chlorinated monoclinic HfO2(-111) bearing 2.3 terminal Cl/nm² and 6.9 μ-Cl/nm², recoil ejection of HfCl from the surface, single trajectory, E_recoil = 15.58 eV, HfCl with its bridging ligands kicked collectively along the outward normal, 6 Hf–O + 1 Hf–Cl + 1 Cl–Hf bonds to the surface, Hf depth 2.88 Å below the top atom, cell area 1.31 nm², 0 K, leaving fragment = kicked atoms + ligands still attached − any lost / r2SCAN molecular dynamics (remark: may be off, as the trajectory didn't conserve energy well) / backward pull on the departing fragment at 15.01 fs: 4.90 eV/Å / backward pull on the departing fragment at 30.64 fs: 5.03 eV/Å / backward pull on the departing fragment at 47.69 fs: 4.40 eV/Å / backward pull on the departing fragment at 65.69 fs: 2.81 eV/Å / backward pull on the departing fragment at 86.69 fs: 2.67 eV/Å / backward pull on the departing fragment at 107.69 fs: 2.97 eV/Å